Simulation summary

According to r2SCAN meta-GGA, the (110) surface plane of Y5Au4Al (space group No. 123) (7.5 Å thick film) has a work function of 3.4 eV.
At the SevenNet-l3i5+D3(BJ) (machine-learned potential) level, a sheet of Sb3AsS6 (space group P21/m) (1 layer) shows an energy of cleavage of 0.5 J/m2.
According to r2SCAN meta-GGA, CrFe2Ni5 (space group No. 139) (remark: doubtful: it relaxed to a cell whose proportions differ from the given one's by over 8%) has a compression modulus of 177 GPa.
At the r2SCAN meta-GGA level, Sn3Ge2C3 (space group No. 160) shows an excess enthalpy over a mechanical mixture of P-43m Sn3Ge5 and P-43m Sn3C5 of 31.28 meV/atom.
At the OFR2 level, a neutral Ga-on-Al antisite in Ga2AlN3 (space group C2221) (48-atom cell, from the pure elements) (remark: doubtful: it includes the strain energy of another functional's geometry) shows an E_form of 1.7 eV.
According to DFT-LDA, a neutral Cu antisite on the Ge site (Cu_{Ge}) (site 3 of 3) in Ca2AuCu3Ge4 (space group No. 115) (30-atom supercell, referenced to the pure elements) (remark: doubtful: it includes the strain energy of another functional's geometry) has an E_form of 1.4 eV.
At the HLE16 level, a neutral vacant In site (Va_{In}) (site 2 of 2) in YSc4In3N8 (space group No. 10) (periodic cell with 32 atoms) shows a max. atomic spin moment ms of 0.420 μB.
At the HSE06 hybrid DFT level, the (010) surface plane of CuZn3Ga (space group No. 63) (11.5 Å thick film) (remark: doubtful) shows a near-Fermi-level density of states (DOS, window half-width ≈ 0.2 eV) of 0.266 states/eV per atom.
According to mBEEF, the (110) surface of MgY2Se3 (space group I4/mmm) (11.2 Å film) (remark: doubtful: it includes the strain energy of another functional's geometry) has a surface energy of 0.4 J/m2.
At the HISS level, a neutral C interstitial defect (C_{i}) in MoNiB2 (space group No. 11) (periodic cell with 32 atoms) shows a near-Fermi-level density of states (DOS, window half-width ≈ 0.4 eV) of 0.211 states/eV per atom.
According to DFT (PBEsol), the (010) surface plane of LaY2Ni4Zn2 (space group No. 12) (8.2 Å thick film) has a work function of 3.6 eV.
According to DFT-LDA, Zr2RhNi6 (space group No. 12) has a calculated VBM–CBM gap of 0.0 eV.